Calculated properties

Compound; Symmetry; Case; observed; Functional; Remark; Result
ZrS2; P21/c; (010) surface, 12.7 Å film; -; PBEsol; -; calculated min. direct gap 0.999 eV
MgCdO2; P4/mmm; -; -; revPBE+D3(BJ); -; "isotropic shear modulus μ (Hill approximation) 73.49 GPa; Young's modulus E in the Hill approximation 187.7 GPa; Poisson's ratio from the Hill-averaged bulk and shear moduli 0.277; isotropic aggregate V_P 6.339 km s⁻¹; isotropic aggregate V_S 3.519 km s⁻¹; Debye temperature Θ_D from the average sound velocity 512.5 K"
InSb; -; (1 1 0) slab, 13.7-Å-thick slab; ionisation energy = 4.77 eV (single crystal, (110) face, 300 K, p-type, 5e14 cm-3, photoelectric emission); HSE06; -; E_vac − E_VBM 4.88 eV
RuPt; P-6m2; (11-20) surface, 5.5 Å film; -; PBEsol; -; average DOS within approximately ±0.2 eV of the Fermi level 1.658 states/eV per atom
MgZnIn₄O₈; F4̄3m; -; -; AM05; -; "isotropic shear modulus μ (Hill approximation) 56.82 GPa; Young's modulus E in the Hill approximation 149.8 GPa; Γ-point frequency of the computational cell's topmost phonon branch 573.8 1/cm; mixing enthalpy with respect to Fd3̄m MgIn₂O₄ and Fd3̄m ZnIn₂O₄ -1.400 meV atom⁻¹; Poisson's ratio from the Hill-averaged bulk and shear moduli 0.318; isotropic aggregate V_P 5.887 km s⁻¹"
Mn₉Ag₂IrN₃; P3̄m1; -; -; r2SCAN; doubtful: it includes the strain energy of another functional's geometry; ΔE_f -0.38 eV atom⁻¹
NaCl; -; (0 0 1) slab, 8.4-Å-thick slab; NaCl (Fm-3m): ionisation energy = 8.54 eV (photoelectric threshold); PBEsol; -; E_vac − E_VBM 6.70 eV
MoFe₂B₄; Immm; rhenium atom occupying a molybdenum lattice site (ReMo), substituted fraction x = 1/5; -; PBEsol; -; "lattice parameter a 2.957 Å; unit cell dimension b 3.058 Å; c 12.49 Å; doped-site bond distance d_avg, averaged over the 12 nearest neighbours 2.368 Å; change in average atomic volume -0.209 %"
ordered Bi₂Te₁.₅Se₁.₅; -; nanosheet; -; RPBE+D3; -; EA 4.66 eV
Al4PAs2Sb; P3m1; (11-20) surface, 8.2 Å film; -; r2SCAN; -; EA 3.77 eV
TiAu; -; film, in (110) orientation,, approximately 7 Å thick; -; PBE; -; calculated E_gap 0.00 eV
ScBC; -; film, in (112̄0) orientation,, thickness ≈ 7 Å, Hf substituted for the outermost Sc; -; optB88-vdW; -; calculated E_gap 0.00 eV